{"formula": "OSiMe3- and OH-terminated amorphous SiO2 (2.1 and 2.1 per nm², respectively)", "case": "Hf atom (in C4H13HfO4; bonded to 4 O, and to 2 O of the surface) of reacted Hf(OMe)4 (turned into C4H13HfO4 (with H from the slab, on O)), coverage 0.69 × 10¹⁴ cm⁻²", "xc": "r2SCAN on r2SCAN+rVV10 geometries", "remark": "one small patch, and a learned potential made the glass; the surface is metastable, as it has a lower form; other products may be lower", "ground-state q_Bader(Hf) [e]": 2.62, "QTAIM charge of Hf in the presence of the core hole, including the hole's charge [e]": 2.78, "Bader electrons gained by the adsorbate upon core-hole creation (overestimates the charge transfer)": 0.23}